Fe$_{7}$Ir (I4/mmm, #139), (100)-oriented surface, 8.0 Å thin film
functional: r2SCAN meta-GGA
mean distance to the nearest neighbour: 2.475 Å
distance between the film's outermost nuclei: 6.196 Å
shortest distance between two atoms: 2.431 Å

Ti$_{4}$N$_{3}$ (I4/mmm, #139), (100)-oriented surface, 4.2 Å thin film
functional: HISS
calculated band gap: 0.00 eV

AgCu9 (Pmmm), (110) surface, 6.3 Å film
functional: r2SCAN meta-GGA
remark: doubtful
density of states within about 0.2 eV of the Fermi level: 0.280 states/eV per atom

Mg$_{8}$SiSn$_{3}$ (Pm-3m, #221), (111)-oriented surface, 11.5 Å thin film
functional: DFT (PBEsol)
ionization energy: 3.40 eV

NiSi2 (Fm-3m), Na substituting for Ni, 1 in 8
functional: HSE06 hybrid DFT
density of states within about 0.4 eV of the Fermi level: 0.196 states/eV per atom

Mg8In3 (C2/m), (110) surface, 8.1 Å film
functional: mBEEF
remark: doubtful: it includes the strain energy of another functional's geometry
surface energy: 0.79 J/m2

CaPb2O2Cl2, neutral Cl vacancy in a sheet, 35-atom cell
functional: r2SCAN meta-GGA
calculated widest gap near the Fermi level: 2.332 eV
calculated gap between filled and empty levels: 0.806 eV

Pt$_{5}$S$_{4}$Se$_{3}$Te$_{3}$ (P3m1, #156), neutral v$_{Te}$ center (site 2 of 3), 45-site supercell, all Δμ = 0 relative to the elemental phases
functional: r2SCAN+D3(BJ)-ATM
defect formation energy: 1.72 eV